Simulation summary

According to LDA, the (11-20) surface of rubidium potassium copper antimonide (RbK4CuSb2) [R-3m, no. 166] (d_slab = 11.8 Å) has a VBM depth below vacuum of 2.13 eV. According to LDA, a sheet of La2GeI2 [R-3m] (2 layers) has a VBM depth below vacuum of 5.06 eV. At the optB88-vdW level, a film with its surfaces parallel to the (110) planes of cesium sodium scandium hydride (Cs2NaScH6) (t ≈ 9 Å, outermost H atoms replaced with Br) shows a VBM depth below vacuum of 4.99 eV. At the r2SCAN level, the (11-20) surface of InGa3N2As2 [R3m, no. 160] (d_slab = 7.2 Å) (remark: doubtful: the cell isn't fully relaxed) shows a VBM depth below vacuum of 5.10 eV. At the HISS+SOC level, the (101) surface of Ba2TeH2 [I4/mmm, no. 139] (d_slab = 12.4 Å) shows a VBM depth below vacuum of 3.01 eV. According to WC, the (010) surface of potassium sodium thallium oxide (KNaTl2O2) [Cm, no. 8] (d_slab = 7.1 Å) has a VBM depth below vacuum of 3.55 eV. According to r²SCAN+rVV10, an As dopant on a P site in a sheet of NaAlP2Se6 (As doping level: 25%) has a VBM depth below vacuum of 6.43 eV. According to HSE06, the (100) surface of HfPTe [Immm, no. 71] (d_slab = 10.8 Å) has a VBM depth below vacuum of 4.68 eV. According to HSE06, the (11-20) surface of cesium lanthanum telluride (CsLaTe2) [R-3m, no. 166] (d_slab = 7.0 Å) has a VBM depth below vacuum of 4.30 eV. At the HSE06 level, the (010) surface of MgCd4SeTe4 [Cm, no. 8] (d_slab = 6.8 Å) shows a VBM depth below vacuum of 5.92 eV. According to HSE06@PBE, a sheet of In2Ga2S3Se [Cm] (1 layer) (remark: doubtful) has a VBM depth below vacuum of 6.74 eV. According to rVV10, an atomically thin sheet of In3Ga3SSe5 [Cm, no. 8] (1 layer thick) has a VBM depth below vacuum of 5.98 eV. At the PBEsol level, the (110) surface of In2SeS [Pmn2_1, no. 31] (d_slab = 7.6 Å) shows a VBM depth below vacuum of 5.60 eV. At the r2SCAN level, the (100) surface of magnesium niobium sulfide (MgNb2S4) [Pnnm, no. 58] (d_slab = 5.7 Å) shows a VBM depth below vacuum of 4.17 eV. At the LDA level, the (110) surface of barium calcium iron oxide (Ba2CaFeO6) [Fm-3m, no. 225] (d_slab = 5.8 Å) shows a VBM depth below vacuum of 4.51 eV. According to vdW-DF-cx, the (10-10) surface of Sc2S3 [R-3c] (7.4 Å film) has a VBM depth below vacuum of 6.42 eV. At the HSE06 level, the (010) surface of CuHgSI [Pna2_1, no. 33] (d_slab = 8.3 Å) shows a VBM depth below vacuum of 6.00 eV. According to LDA, the (11-20) surface of InAl3BAs5 [R3m] (5.9 Å film) has a VBM depth below vacuum of 4.88 eV. According to rMGGAC, the (100) surface of AgIBr2 [C2/m, no. 12] (d_slab = 3.7 Å) has a VBM depth below vacuum of 5.89 eV. According to r2SCAN, a film with its surfaces parallel to the (001) planes of yttrium silver sulfide (YAgS2) (thickness: approx. 12 Å, indexing: ordered cell, substitution: Te for outermost S) has a VBM depth below vacuum of 5.78 eV. According to r²SCAN+D3(BJ), an atomically thin sheet of BiInSb2Se6 [Cm, no. 8] (1 layer thick) (remark: doubtful) has a VBM depth below vacuum of 5.60 eV. According to PBEsol, the (010) surface of Ga2O3 [Pbcn] (5.0 Å film) has a VBM depth below vacuum of 6.57 eV. According to HSE06, the (11-20) surface of scandium indium nitride (ScInN2) [P3m1, no. 156] (d_slab = 5.3 Å) has a VBM depth below vacuum of 5.01 eV. At the PBEsol level, the (100) surface of Zn3SSeTe [Imm2, no. 44] (d_slab = 10.1 Å) shows a VBM depth below vacuum of 5.27 eV. At the PBEsol level, the (001) surface of barium silver fluoride (BaAgF5) [P-1, no. 2] (d_slab = 7.6 Å) shows a VBM depth below vacuum of 8.74 eV. According to PBEsol, the (001) surface of gadolinium sulfide (GdS2) [P2_1/c, no. 14] (d_slab = 3.9 Å) has a VBM depth below vacuum of 6.07 eV. At the PBEsol level, the (010) surface of calcium lanthanum tantalum oxide (Ca2LaTaO6) [C2/m, no. 12] (d_slab = 11.7 Å) shows a VBM depth below vacuum of 5.44 eV. According to r2SCAN, the (110) surface of cadmium zinc selenide (Cd2ZnSe3) [Cmc2_1, no. 36] (d_slab = 8.2 Å) has a VBM depth below vacuum of 6.09 eV. According to r²SCAN+D3(BJ), an atomically thin sheet of BiIn2SbTe6 [Pm, no. 6] (1 layer thick) (remark: doubtful) has a VBM depth below vacuum of 5.11 eV. According to PBEsol, the (100) surface of gallium aluminum phosphide (Ga3Al2P5) [Imm2, no. 44] (d_slab = 5.8 Å) has a VBM depth below vacuum of 5.54 eV. At the mBEEF level, the (100) surface of strontium indium iodide (SrIn2I4) [C2/m, no. 12] (d_slab = 6.1 Å) shows a VBM depth below vacuum of 6.11 eV. According to vdW-DF3-opt2, the (001) surface of cesium calcium fluoride (Cs2CaF4) [I4/mmm, no. 139] (d_slab = 7.4 Å) has a VBM depth below vacuum of 6.21 eV.